According to ωB97M-V/SMD//B3LYP-D4, H3O⁺-assisted cleavage of the Sn–O bond by HF in water for the SnF3-OSn(OH)3 cluster model of SnO2 (route starting with metal binding of the new group, in 1 M pre-associated etchant with 3 extra explicit solvent waters) (remark: this method missed its lab check; a structure keeps a stray imaginary mode; includes the metal's uptake of water; the metal may hold too few waters; forms with a further bridge, which can be much lower, were left out) has a Gibbs energy of the product complex relative to the separated reactants (25 °C) of -180.7 kJ/mol.